Simulation summary

Crystal; Space group; Functional; Result
HfSn3O8; P2/m, monoclinic; DFT-PBE; "volumetric mass density 7.250 g/cm3; average nearest-neighbour interatomic distance 2.092 Å; lattice parameter a 4.846 Å; b-axis length 3.233 Å; lattice parameter c 9.688 Å; interaxial angle β in the conventional cell 90.21 degrees"
NbWSn2S8; Pmm2; PBE+D3(BJ); "volumetric mass density 5.168 g/cm3; average nearest-neighbour interatomic distance 2.472 Å; lattice parameter a 3.409 Å; b-axis length 11.70 Å; lattice parameter c 6.210 Å; average nearest-neighbor distance at the 6-coordinate W site 2.420 Å"
WLiO2; R-3m, rhombohedral; DFT-PBEsol; "volumetric mass density 10.38 g/cm3; average nearest-neighbour interatomic distance 2.068 Å; lattice parameter a 2.754 Å; lattice parameter c 16.28 Å; average nearest-neighbor distance at the 6-coordinate W site 2.135 Å"
InSc2Y3N6; Cm, monoclinic; DFT (r2SCAN); "volumetric mass density 5.782 g/cm3; average nearest-neighbour interatomic distance 2.312 Å; lattice parameter a 14.72 Å; b-axis length 3.345 Å; lattice parameter c 6.650 Å; interaxial angle β in the conventional cell 103.0 degrees"
Rb2Na2PCl; R-3m; DFT-PBE; "volumetric mass density 1.988 g/cm3; average nearest-neighbour interatomic distance 2.968 Å; lattice parameter a 5.837 Å; lattice parameter c 24.07 Å; mean distance between the Na site and its first-shell neighbors 2.698 Å"
Zr2Hf3Si4N; R3m, rhombohedral; DFT-PBEsol; "volumetric mass density 8.172 g/cm3; average nearest-neighbour interatomic distance 2.548 Å; lattice parameter a 3.555 Å; lattice parameter c 47.02 Å; average nearest-neighbor distance at the 6-coordinate Si site 2.644 Å"
GaV3Ti3Ge; R3, rhombohedral; DFT-PBEsol; "volumetric mass density 6.369 g/cm3; average nearest-neighbour interatomic distance 2.488 Å; lattice parameter a 6.848 Å; lattice parameter c 8.451 Å; average nearest-neighbor distance at the 14-coordinate Ti site 2.829 Å"
SnInPd; P3m1, trigonal; DFT-PBE; "volumetric mass density 8.521 g/cm3; average nearest-neighbour interatomic distance 2.775 Å; lattice parameter a 3.422 Å; lattice parameter c 6.531 Å; average nearest-neighbor distance at the 6-coordinate Pd site 2.783 Å"